According to harmonic transition-state theory on RPBE//rev-vdW-DF2, the reaction cyclo[CH(O)CH2CH2CHCHCH2CH2CH]* → cyclo[CCH2CH2CH(O)CHCH2CH2CH]* + H* on Rh(111) has a decadic logarithm of the forward rate coefficient in s⁻¹ at 200 °C of 9.8, a decadic logarithm of the forward rate coefficient in s⁻¹ at 300 °C of 10.4, a decadic logarithm of the forward rate coefficient in s⁻¹ at 400 °C of 10.8 and a log10 of the site-normalized backward rate constant in s⁻¹ at unit coverages, 300 °C of 6.7. According to hybrid DFT (HSE06), O on C's site in 4H-SiC (P63mc) (4H polytype, charge +1, spin 1/2, on the hexagonal site of C, about Cs symmetry, nucleus: C with 4 Si at 1.88 to 1.89 Å, 4.59 Å from the atom with the most spin) has a carbon-13 contact hyperfine coupling of 17.0 MHz, a ¹³C anisotropic hyperfine parameter b (A∥ = a + 2b) of 1.62 MHz, a N↑ − N↓ in the atom's Voronoi cell of 0.017 electrons, a l = 0 projected spin population in the atom's PAW sphere of 0.003 electrons and a PAW-sphere p spin population of the atom of 0.008 electrons. At the r2SCAN+rVV10 on rev-vdW-DF2 geometries level, an ordered monolayer of the thiol C8H18S (R-SH → RS* + H*, R = octyl, H* on a surface anion) on bare rutile TiO2(110) (remark: not checked against measurements; sensitive to the slab's thickness; a small difference, which magnifies errors; at one density or more, protons moved, so the layer isn't quite the equation's product) shows a ΔE_rxn per additional molecule for a coverage change from 2.61 to 3.49 nm⁻² (exothermic if negative) of -1.5 eV. At the DFT (r2SCAN) level, amorphous In2O3 (remark: a learned potential made the glass) shows an In coordination number distribution, CN = 4 of 4 %, an In coordination number distribution, CN = 5 of 44 %, an In coordination number distribution, CN = 6 of 52 % and an In coordination number distribution, CN = 7 of 1 %. At the r2SCAN+rVV10 level, one Sn atom on a substrate-free 1T-HfSe2 single layer with an isolated Se vacancy in the upper atomic plane of Se (remark: not checked against measurements; assumes that the spin changes freely) shows a through-sheet diffusion barrier from above, starting at the landing site of 3.24 eV and an activation energy for passing through the sheet from below, starting from the landing site of 1.95 eV. At the LDA on r2SCAN+rVV10 geometries level, a free-standing HfO2 slab (parent phase: polar orthorhombic Pca21, orientation: (111), cation layers: 5) (45 Å² surface cell with 1 × (3 O removed, 2 N substituted in) on each side, polar along [001]) (remark: not checked against measurements; includes the effect of the field from its faces' net charge) shows a surface excess energy per unit area, averaged over the top and bottom surfaces and referenced to the crystal and free NH3 and H2O at 0 K of 3.536 J/m2, a ΔE vs. bulk m-phase (P21/c) and free NH3 and H2O at 0 K of 1039.8 meV per cation and a reaction energy ΔE of the bare slab with NH3, giving off H2O, per 3 O removed and 2 N incorporated (ΔE < 0 favourable) of 5.234 eV. At the r2SCAN-D4//ωB97X-D3(BJ) level, e + GaCl3(THF) → GaCl2(THF) + Cl⁻ (dissociative attachment, gas phase) (thf: tetrahydrofuran) (remark: not checked against measurements) shows a thermochemical threshold at 0 K of 0.87 eV. At the DFT (r2SCAN) level, an In atom (bonded to 5 O; 3.08 Å from the defect) at interstitial H (charge +1; as a hydroxyl; nearest metals Ga at 2.2 Å, Zn at 2.3 Å, Zn at 2.4 Å, In at 3.1 Å and Ga at 3.1 Å) in amorphous InGaZnO4 of low density (4.75 g/cm³) (remark: not checked against measurements; a learned potential made the glass; includes a lasting rearrangement of the glass; without the cell's charged background, about 0.2 eV higher per unit of positive charge; with the core hole its sign may differ) shows an In 1s BE shift (initial state only) vs. mean In BE of the defect-free film of 0.26 eV and an initial-state In 1s core-level binding energy shift relative to the same atom in the defect-free structure of 0.01 eV. According to B2GP-PLYP-D3(BJ)//ωB97X-D3(BJ), the gas-phase dissociative ionization e⁻ + SiI(NMe2)3 → SiI(NMe2)2⁺ + NMe2 + 2 e⁻ (remark: not checked against measurements) has a thermochemical threshold at 0 K of 9.76 eV. At the rev-vdW-DF2 level, CH3CHOH* → CH3CHO* + H* on Cu(111) shows a transition-state O–H bond length for the bond being broken of 1.24 angstrom, an absolute value of the transition-state imaginary frequency, frozen slab of 1264 cm⁻¹, a net Bader charge on the adsorbate in the activated complex of 0.32 e and a ZPE correction to the forward barrier of -0.22 eV. According to rev-vdW-DF2, the elementary step cyclo[C(CH2CH3)(O)CHCHCHCH]* → (EtCp)* + O* over Mo(110) (remark: not checked against measurements) has a reaction energy with each species adsorbed separately of -1.56 eV. According to rev-vdW-DF2//r2SCAN+rVV10, the etch step *AlBr + *Br → AlBr2(g) (the Al is an adatom, and takes Br from the terrace) on Al(111) with 0.9 Br per nm² on its terrace (1.10 nm² cell) (remark: not checked against measurements; the saddle may be that of another motion) has an activation energy Ea of 0.04 eV and a reverse activation energy from the adsorbed products of 0.31 eV.